(110) MnCo₃Ga₄ surface (P4/mmm), 3.9 Å film; GGA-PBEsol; magnetic moment per atom: 0.7 Bohr magnetons per atom
(112̄0) SrPuO₄ surface (R3̄m), 7.8 Å film; GGA-PBEsol; magnetic moment per atom: 0.3 Bohr magnetons per atom